First-principles data

MACE-MPA-0 (machine-learned potential) predicts that Ti3Zn2In (P4/mmm) has a ΔEf of -0.17 eV per atom. PBEsol predicts that VWRhAg (Pmmm) has a ΔEf of 0.18 eV per atom. HSE06 predicts that Ti2TaAl5 (Pmmm) has a ΔEf of -0.43 eV per atom. PBEsol+D3 predicts that LuBi2O4Cl (P4/mmm) (remark: doubtful: it includes the strain energy of another functional's geometry) has a ΔEf of -2.12 eV per atom. r2SCAN gives Zn2SnTe2Se2 (P2) a ΔEf of -0.49 eV per atom. PBEsol gives La2Pt (I4/mcm) a ΔEf of -0.70 eV per atom. r2SCAN predicts that ordered AgIn0.5Ga0.5S0.5Se1.5 (P1) has a ΔEf of -0.56 eV per atom. LAK predicts that ordered CoSi0.75Ge1.25 (P-43m) (remark: doubtful: it includes the strain energy of another functional's geometry) has a ΔEf of 0.08 eV per atom. RPA@r2SCAN predicts that Ir2Ru (Immm) has a ΔEf of -0.05 eV per atom. HSE06 gives BaZn3Ga (I4mm) a ΔEf of -0.26 eV per atom. PBEsol predicts that HfSnO4 (Cmmm) has a ΔEf of -2.70 eV per atom. r2SCAN gives CaZnAsN (P4/nmm) a ΔEf of -0.48 eV per atom. PET-OMAD-S (machine-learned potential) gives ordered CuAl0.5Ga0.5S2 (I-4) a ΔEf of -0.73 eV per atom. r2SCAN predicts that AuSbSe2 (R-3m) has a ΔEf of -0.08 eV per atom. PET-OMat-S (machine-learned potential) gives ZrIrGa5 (P4/mmm) a ΔEf of -0.48 eV per atom. r2SCAN predicts that Zr2RuRh (Fm-3m) has a ΔEf of -0.75 eV per atom.